DFT results

crystal & symmetry & functional & result \\
\hline
RbRa$_4$O$_5$ & C2/m & DFT-r2SCAN & avg. Bader vol. (Rb) 25.6 Å3; avg. Bader vol. (Ra) 28.8 Å3; avg. Bader vol. (O) 18.3 Å3 \\
Pd$_4$PtCu$_3$ & Pmma & DFT-r2SCAN & avg. Bader vol. (Pd) 15.1 Å3; avg. Bader vol. (Pt) 16.7 Å3; avg. Bader vol. (Cu) 11.2 Å3 \\
Mg$_3$In$_4$Bi$_5$ & C2/m & r²SCAN+rVV10 & avg. Bader vol. (Mg) 8.4 Å3; avg. Bader vol. (In) 28.6 Å3; avg. Bader vol. (Bi) 40.6 Å3 \\
TiMnRuRh & F$\bar{4}$3m & DFT-r2SCAN & avg. Bader vol. (Ti) 9.1 Å3; avg. Bader vol. (Mn) 10.7 Å3; avg. Bader vol. (Ru) 18.5 Å3; avg. Bader vol. (Rh) 18.4 Å3 \\
Zr4Rh7Ga6 & Im-3m & DFT-r2SCAN & avg. Bader vol. (Zr) 13.6 Å3; avg. Bader vol. (Rh) 18.6 Å3; avg. Bader vol. (Ga) 14.6 Å3 \\
Sr$_4$Zr$_4$O$_{11}$ & Pm & DFT-r2SCAN & avg. Bader vol. (Sr) 17.0 Å3; avg. Bader vol. (Zr) 12.9 Å3; avg. Bader vol. (O) 14.5 Å3 \\
LaFe$_2$Co$_2$B & Cmm2 & DFT-r2SCAN & avg. Bader vol. (La) 19.4 Å3; avg. Bader vol. (Fe) 13.5 Å3; avg. Bader vol. (Co) 13.1 Å3; avg. Bader vol. (B) 9.3 Å3 \\
Co$_2$MnAl & P4/mmm & DFT-r2SCAN & avg. Bader vol. (Co) 14.9 Å3; avg. Bader vol. (Mn) 10.5 Å3; avg. Bader vol. (Al) 5.1 Å3 \\